Computed values

Compound & Space group & Method & Remark & Formation energy [eV per atom] & expt. \\
\hline
Ta$_3$HfC$_4$ & Pm$\bar{3}$m & DFT (PBEsol) & - & -0.78 & - \\
ordered Sc$_{0.5}$Al$_{0.5}$N & P3m1 & DFT (PBEsol) & - & -1.55 & - \\
fluorite-type LaH2 & Fm-3m & DFT-LDA & - & -0.77 & formation enthalpy -49.6 kcal/mol (dissociation pressure) \\
luzonite Cu$_3$AsS$_4$ & - & optB88-vdW & doubtful: it includes the strain energy of another functional's geometry & -0.31 & Cu3AsS4 (phase not stated): formation enthalpy -172.2 kJ/mol (298 K, EMF) \\
TiHfCN & P3m1 & MACE-MPA-0 (machine-learned potential) & - & -1.26 & - \\
NaTl-type LiZn & - & PET-MAD-S 1.6 (machine-learned potential) & - & -0.22 & - \\
MoIrCo$_2$ & P4/mmm & r2SCAN meta-GGA & doubtful: it includes the strain energy of another functional's geometry & 0.00 & - \\
cubic perovskite CaNiH$_3$ & - & DFT (PBEsol) & - & -0.55 & - \\